Calculated properties

1. ZrCu2MgC2 (P4/mmm, tetragonal), neutral Cu vacancy, 24-atom cell: PBE average DOS within approximately ±0.4 eV of the Fermi level 0.477 states/eV per atom
2. ZnMg2S3(11-20) (P-3m1, trigonal), 3.6 Å film: PBE+D3 calculated smallest direct gap 2.026 eV
3. Ti2PbBaO6 (I4mm, tetragonal): PBE E_f -2.71 eV per atom
4. alpha-PbO2-type GeO2, Ag-for-Ge substitution, 25% Ag: r2SCAN M_tot per cell 1 Bohr magnetons, max. atomic spin moment ms 0.358 Bohr magnetons
5. AlWNbC (P-6m2, hexagonal), neutral W vacancy, 32-atom cell, from the pure elements: LDA (remark: doubtful: it includes the strain energy of another functional's geometry) ΔEf 1.70 eV
6. 6R-TaS2 (R3m, rhombohedral), Br-for-S substitution (site 4 of 4), 1 in 16: r2SCAN (remark: doubtful: it includes the strain energy of another functional's geometry) substitution energy -0.18 eV
7. HgCuZr4 (P4/mmm, tetragonal): SevenNet-l3i5 (machine-learned potential) (remark: without LO-TO splitting) top zone-centre optical mode 170 1/cm
8. half-Heusler BiPtLu(110) (F-43m, cubic), 7.1 Å film: PBE average DOS within approximately ±0.2 eV of the Fermi level 0.309 states/eV per atom
9. Sn2AgLi2(001) (I4_1/amd, tetragonal), 19.8 Å film: PBE average DOS within approximately ±0.2 eV of the Fermi level 0.378 states/eV per atom
10. AlYN2 (P3m1, trigonal): PBEsol lattice parameter along the a axis 3.185 Å, c-axis length 15.42 Å
11. WNbS2Se2 (P-6m2, hexagonal), neutral Nb-on-W antisite defect, 24-atom cell, from the pure elements: rev-vdW-DF2 ΔEf -1.10 eV
12. W3MoS8 (Pmm2), neutral S-on-W antisite (site 2 of 3), 24-atom cell: HSE06 calculated occupied-unoccupied gap 0.587 eV
13. AlScN2(11-20) (P3m1, trigonal), 8.3 Å film: PBEsol surface formation energy 1.57 J/m2
14. NbYO4(010) (P2/c, monoclinic), 10.8 Å film: r2SCAN calculated bandgap 3.60 eV [experimental value: bulk NbYO4 (C2/c): optical gap = 4.3 eV (luminescence excitation spectrum)]
15. NiPdCoMn (Pmmm, orthorhombic): SevenNet-l3i5 (machine-learned potential) E_f -0.02 eV per atom
16. BiSc2O4Br(101) (P4/mmm, tetragonal), 7.2 Å film: HSEsol calculated bandgap 3.90 eV